{"formula": "H3PO4-aided Si-N hydrolysis step in aqueous etching of hydrogen-rich nitride or polysilazane (cluster model SiH(NH2)2-NHSiH3)", "case": "explicit solvation by 3 further H2O, 1 mol dm⁻³ etchant, by an associative mechanism", "xc": "PBE0-D3(BJ)/SMD//B3LYP-D4", "remark": "this method missed its lab check; in ωB97M-V/SMD it lies below a neighboring minimum, so is no barrier from that side", "ΔG_TS4 relative to the sum of the isolated reactants (H transfer, T = 25 °C) [kJ/mol]": -49.3, "Gibbs energy of the sixth transition state relative to the separated reactants (H transfer, 25 °C) [kJ/mol]": -35.0, "Gibbs energy of the seventh transition state relative to the separated reactants (H transfer, 25 °C) [kJ/mol]": -27.4}
{"formula": "the aqueous cleavage of the Ti-N bond of Ti(OOH)(OH)2-NHTi(OH)3 (a cluster model of titanium nitride in peroxide) by HO2⁻ (keeping its O-O bond)", "case": "3 further explicit waters, etchant at 1 mol/L, a path on which the metal first binds the new group", "xc": "LC-ωPBE-D3(BJ)/SMD//B3LYP-D4", "remark": "this method missed its lab check; includes the metal's uptake of water; the metal may hold too few waters; forms with a further bridge, which can be much lower, were left out", "Gibbs free energy of the fourth transition state (Ti-N bond cleavage) relative to the separated reactants at 25 °C [kJ/mol]": -32.5, "G(product complex) − G(separated reactants) at 25 °C [kJ/mol]": -113.2}
{"formula": "aqueous cleavage of the Si-N bond of Si(SiH3)(NH2)2-NHSiH3 (a cluster model of silicon-rich nitride) by acid hydrolysis with H3O⁺", "case": "explicit solvation by 3 further H2O, 1 mol dm⁻³ etchant, by an associative mechanism", "xc": "r2SCAN-D4/SMD//B3LYP-D4", "remark": "this method missed its lab check; no saddle was found, so a constrained structure stands in for it", "Gibbs free energy of the fourth transition state (Si-N bond cleavage) relative to the separated reactants at 25 °C [kJ/mol]": -34.9}
{"formula": "aqueous cleavage of the Sb-O bond of Sb(OH)2-OSb(OH)2 (a cluster model of the native oxide of a III-V compound of Sb) by acid hydrolysis with H3O⁺", "case": "explicit solvation by 3 further H2O, 1 mol dm⁻³ etchant, by an associative mechanism", "xc": "r2SCAN-D4/SMD//B3LYP-D4", "remark": "this method missed its lab check; no saddle was found, so a constrained structure stands in for it; in ωB97M-V/SMD it lies below a neighboring minimum, so is no barrier from that side; probably too high, as the hydronium must stay beside the bond", "Gibbs free energy of the fourth transition state (Sb-O bond cleavage) relative to the separated reactants at 25 °C [kJ/mol]": 12.0}